Simulation summary

| Compound | Space group | System | Theory | Result |
|---|---|---|---|---|
| ZnNbF6 | P312, #149 | - | DFT-r2SCAN | DOS near EF (about ±0.4 eV) 0.969 states/eV per atom |
| HfRuFeGa(110) slab | F-43m, #216 | 8.6 Å thick layer | HISS | net magnetization 0.40 μ_B/atom |